[r2SCAN meta-GGA] Li₂Pd₅P₃ (space group C2/c, #15): ΔE_f = -0.60 eV atom⁻¹
[r2SCAN meta-GGA] Ag₂GaAlS₄ (space group I4̄, #82): ΔE_f = -0.77 eV atom⁻¹
[r2SCAN meta-GGA] Ti₂NbB₄ (space group Immm, #71): ΔE_f = -0.95 eV atom⁻¹
[r2SCAN meta-GGA] ZrGa (space group I4₁/amd, #141): ΔE_f = -0.72 eV atom⁻¹
[r2SCAN meta-GGA] AuNpN (space group P4/nmm, #129): ΔE_f = -1.14 eV atom⁻¹
[r2SCAN meta-GGA] Mn5Si3-type Zr₅Si₃: ΔE_f = -0.87 eV atom⁻¹; vs measured: formation enthalpy -576 kJ/mol (298 K)
[r2SCAN meta-GGA] cubic TaC: ΔE_f = -0.69 eV atom⁻¹; vs measured: formation enthalpy -142 kJ/mol (298 K)
[r2SCAN meta-GGA] w-AlN: ΔE_f = -1.63 eV atom⁻¹; vs measured: formation enthalpy -76.1 kcal/mol (298 K, dissociation pressure)
[r2SCAN meta-GGA] Sc3MgIn4 (space group I4/mmm): ΔE_f = -0.47 eV atom⁻¹
[r2SCAN meta-GGA] LaTiN₂ (space group Pmmn, #59): ΔE_f = -1.72 eV atom⁻¹
[r²SCAN+rVV10] chalcopyrite BeSnAs2 (space group I-42d): ΔE_f = -0.26 eV atom⁻¹
[r2SCAN meta-GGA] V₃C₂ (space group Cmcm, #63): ΔE_f = -0.59 eV atom⁻¹